Computed values

(101) face of α-cristobalite (SiO$_{2}$) bearing 4.9 single silanols (≡Si–OH) per square nanometre, reaction O-B(NMe2)2* + H2O → O-B(NMe2)(OH)* + HNMe2 (co-reactant's ligand exchange; following O-H* + B(NMe2)3 → O-B(NMe2)2* + HNMe2; the grafted B is bonded to one O of the surface), 1.63 nm² cell / rev-vdW-DF2//r2SCAN+rVV10 (remark: r2SCAN+rVV10 missed its lab check on barriers; a lower path may exist) / E$_{act}$ (adsorbed reactants → TS): 0.80 eV / transition-state energy relative to the separated reactants: 0.06 eV / reverse energy barrier from the product state before desorption: 0.92 eV